Calculated properties

Within DFT-r2SCAN, a sheet of monoclinic ZrReSe4 (C2/m) (layer count 1) (remark: doubtful: the cells may differ in a second way, such as a distortion that only some of them made, so their differences needn't come from the stated change) is found to have a mean density of states in a window of roughly ±0.2 eV centred on E_F of 0.454 states/eV per atom. The (10-10) surface of Y3PdAl5 (P-62m) (6.0 Å film) was studied in DFT-PBEsol, where its mean density of states in a window of roughly ±0.2 eV centred on E_F equals 1.039 states/eV per atom. Within DFT-HSE06, the (001) surface of tetragonal YC2 (I4/mmm) (9.2 Å film) is found to have a mean density of states in a window of roughly ±0.2 eV centred on E_F of 0.327 states/eV per atom. tetragonal CuSn4(100) surface (P4/nbm) (9.4 Å thick film) was studied in DFT-r2SCAN, where its mean density of states in a window of roughly ±0.2 eV centred on E_F equals 0.473 states/eV per atom. Within mBEEF, monoclinic Ru3Pt2Ag (Cm) is found to have a mean density of states in a window of roughly ±0.2 eV centred on E_F of 1.051 states/eV per atom. Within DFT-PBEsol, a (001) film of La3Ni3Ge2 (ca. 8 Å thick, in the ordered crystal's own setting, outermost La sites occupied by Sc) is found to have a mean density of states in a window of roughly ±0.2 eV centred on E_F of 1.303 states/eV per atom. Within DFT-PBEsol, quaternary Heusler TiFeCoSn is found to have a mean density of states in a window of roughly ±0.2 eV centred on E_F of 0.532 states/eV per atom, a Fermi-surface average of v_F of 2.367 10⁵ m/s, a spin polarization ratio near the Fermi energy of 88.57 %, a Voigt–Reuss–Hill shear modulus of 75.66 GPa, a VRH-averaged elastic modulus E of 200.9 GPa and an elastic tensor component C11 of 262.0 GPa. Y3Au2Zn (P4/mmm) was studied in HSEsol, where its mean density of states in a window of roughly ±0.2 eV centred on E_F equals 0.522 states/eV per atom. Within rev-vdW-DF2, B1 TaC(001) surface (6.7 Å thick film) is found to have a mean density of states in a window of roughly ±0.2 eV centred on E_F of 0.348 states/eV per atom. A (10-10) film of Hf2Co3Ge (ca. 9 Å thick, in the ordered crystal's own setting, outermost Co sites occupied by Ni) was studied in DFT-PBEsol, where its mean density of states in a window of roughly ±0.2 eV centred on E_F equals 0.917 states/eV per atom. tetragonal NiZnAs(001) surface (P4/nmm) (5.5 Å thick film) was studied in DFT-PBEsol, where its mean density of states in a window of roughly ±0.2 eV centred on E_F equals 0.782 states/eV per atom. orthorhombic Sc6Au5Ag(010) surface (Cmmm) (7.2 Å thick film) was studied in DFT-r2SCAN, where its mean density of states in a window of roughly ±0.2 eV centred on E_F equals 0.964 states/eV per atom. Within DFT-r2SCAN, monoclinic Ca5LaN4(100) surface (C2/m) (15.2 Å thick film) is found to have a mean density of states in a window of roughly ±0.2 eV centred on E_F of 0.334 states/eV per atom. rhombohedral Mn3N2(0001) surface (R-3c) (6.8 Å thick film) was studied in DFT-r2SCAN, where its mean density of states in a window of roughly ±0.2 eV centred on E_F equals 0.489 states/eV per atom and its spin polarization ratio near the Fermi energy equals 36.24 %. A (110) film of ScPd (roughly 9 Å in thickness, outermost Sc sites occupied by Hf) was studied in mBEEF, where its mean density of states in a window of roughly ±0.2 eV centred on E_F equals 0.812 states/eV per atom. The (101) surface of Mn3B2 (P4/mbm) (5.1 Å film) was studied in DFT-r2SCAN, where its mean density of states in a window of roughly ±0.2 eV centred on E_F equals 0.608 states/eV per atom, its spin polarization ratio near the Fermi energy equals 0.09 % and its maximum spin magnetic moment on a single atom equals 3.424 μ_B. monoclinic Zr4BTe4 (C2/m) was studied in DFT-r2SCAN, where its mean density of states in a window of roughly ±0.2 eV centred on E_F equals 0.313 states/eV per atom. tetragonal CaFePN (P4/nmm) was studied in DFT-r2SCAN, where its mean density of states in a window of roughly ±0.2 eV centred on E_F equals 0.274 states/eV per atom, its Voigt–Reuss–Hill shear modulus equals 88.55 GPa, its VRH-averaged elastic modulus E equals 221.3 GPa, its elastic tensor component C11 equals 238.0 GPa, its elastic tensor component C12 equals 107.1 GPa and its elastic tensor component C13 equals 86.03 GPa. Within DFT-PBEsol, tetragonal Ti2MnIn (P4/mmm) is found to have a mean density of states in a window of roughly ±0.2 eV centred on E_F of 0.510 states/eV per atom, a Fermi-surface average of v_F of 2.618 10⁵ m/s, a Voigt–Reuss–Hill shear modulus of 53.27 GPa, a VRH-averaged elastic modulus E of 141.0 GPa, an elastic tensor component C11 of 269.0 GPa and an elastic tensor component C12 of 65.74 GPa. Within DFT-PBEsol, tetragonal LaNiGa3(100) surface (I-4m2) (6.3 Å thick film) (remark: doubtful) is found to have a mean density of states in a window of roughly ±0.2 eV centred on E_F of 0.600 states/eV per atom. hexagonal Hf2IrAl3(10-10) surface (P63/mmc) (9.0 Å thick film) was studied in DFT (LDA), where its mean density of states in a window of roughly ±0.2 eV centred on E_F equals 0.900 states/eV per atom. B2 GdAl(110) surface (Pm-3m) (7.6 Å thick film) was studied in DFT-HSE06, where its mean density of states in a window of roughly ±0.2 eV centred on E_F equals 0.407 states/eV per atom, its spin polarization ratio near the Fermi energy equals 35.98 % and its maximum spin magnetic moment on a single atom equals 7.105 μ_B. Within DFT-PBEsol, the (110) surface of Hf3Zr2CN4 (I4/mmm) (9.1 Å film) is found to have a mean density of states in a window of roughly ±0.2 eV centred on E_F of 0.324 states/eV per atom. Within r2SCAN+SOC, cubic TaH2 (Fm-3m) is found to have a mean density of states in a window of roughly ±0.2 eV centred on E_F of 0.355 states/eV per atom and a Fermi-surface average of v_F of 5.293 10⁵ m/s.